Calculated properties

When TlAlCr2O8 [C2/m, monoclinic] is calculated with r2SCAN (remark: without LO-TO splitting), the highest-frequency Γ mode without LO–TO splitting is 1033 cm⁻¹.

When double perovskite Sr2AlTaO6 [Fm-3m] is calculated with r2SCAN (remark: without LO-TO splitting), the highest-frequency Γ mode without LO–TO splitting is 868 cm⁻¹.

When CuKrI [P4/nmm, tetragonal] is calculated with r²SCAN+rVV10 (remark: without LO-TO splitting), the highest-frequency Γ mode without LO–TO splitting is 163 cm⁻¹.

We ran r2SCAN on double perovskite barium lutetium tantalate (remark: without LO-TO splitting) and found that its highest-frequency Γ mode without LO–TO splitting is 825 cm⁻¹.